First-principles data

| crystal | symmetry | functional | result |
|---|---|---|---|
| SrSc2Te4 | Pnma | r2SCAN+rVV10 | heat of formation -1.62 eV/atom |
| tetragonal Ba2Ca2Bi2Se | I4/mmm | r2SCAN+rVV10 shifted to the HSE06 gap | index of refraction at 589 nm for light polarized perpendicular to the c-axis 3.83; n (E ∥ c, λ = 589 nm) 3.93 |
| hexagonal CaPt2 | P63/mmc | r2SCAN | interband part of Im ε(ω) at a photon energy of 3 eV 13; interband part of Im ε(ω) at a photon energy of 5 eV 4.7 |
| Ti4CuGe3 | I4/mcm | r2SCAN | plasma frequency 2.52 eV; v_F,rms 2.31 ×10⁵ m/s; bulk resistivity × electron mean free path 20.7 ×10⁻¹⁶ Ω m²; minimum plasma frequency 2.21 eV; largest principal plasma frequency 3.06 eV; ρλ product along the best axis 14.6 ×10⁻¹⁶ Ω m² |